We ran hybrid DFT (HSE06) on NaRbSn2I6 in P4/mmm and found that its computed min. direct gap is 0.953 eV.